{"compound": "LiB6", "space_group": "Pm-3m", "method": "r2SCAN", "formation energy per atom [eV atom⁻¹]": -0.01}
{"compound": "(01-12)-oriented neodymium oxide surface", "space_group": "R-3c, rhombohedral", "method": "r2SCAN", "remark": "on (01−12), C next to Nd, H to O", "adsorption energy ΔE_ads of CH4 dissociated into neighboring fragments, calculated with r2SCAN [eV]": 0.40}
{"compound": "LuSc4RhPd3Cu", "space_group": "P4/nmm, tetragonal", "method": "r2SCAN", "cell volume per atom [Å^3/atom]": 18.0}
{"compound": "RbMg2AsI2", "space_group": "P-4m2", "method": "r2SCAN+rVV10", "B_0 [GPa]": 25}
{"compound": "rutile germanium dioxide", "space_group": "P42/mnm, tetragonal", "measured": "band gap 4.68 eV (rutile)", "method": "r2SCAN", "calculated band gap [eV]": 2.52}
{"compound": "Ca2SeS", "space_group": "P63/mmc, hexagonal", "method": "r2SCAN", "formation energy per atom [eV atom⁻¹]": -2.35}
{"compound": "Zn2AuO3", "space_group": "P2/m", "method": "r2SCAN", "formation energy per atom [eV atom⁻¹]": -0.88}
{"compound": "BiAlS3", "space_group": "P21/m", "method": "r2SCAN+rVV10", "mass per unit volume [g/cm^3]": 4.34, "energy above the lowest-energy combination of other phases [meV atom⁻¹]": 62, "cohesive energy [eV atom⁻¹]": 3.90}